Computed values

Compound & Space group & Theory & Result \\
\hline
HgMgO$_{2}$ & R$\bar{3}$m, No. 166 & r²SCAN+SOC & spin splitting of the valence band 0.00 meV; valence-band spin-splitting coefficient α 0.00 eV Å; CB spin splitting 0.00 meV; coefficient α of the linear-in-k spin splitting in the conduction band 0.00 eV Å \\
ScZr2Sb2 & P4/mbm & r2SCAN & B$_{0}$ 100 GPa \\
RuY$_{3}$Sr & P6$_{3}$/mmc, No. 194 & r2SCAN & electronic density of states at the Fermi level N(E$_{F}$) 0.63 per eV per atom \\
AlPd$_{2}$Mg & P4/mmm, No. 123 & r2SCAN & elastic stiffness C11 227 GPa; elastic stiffness C12 63.0 GPa; elastic stiffness C13 122 GPa; elastic stiffness C33 164 GPa; elastic stiffness C44 75.3 GPa; elastic stiffness C66 21.3 GPa \\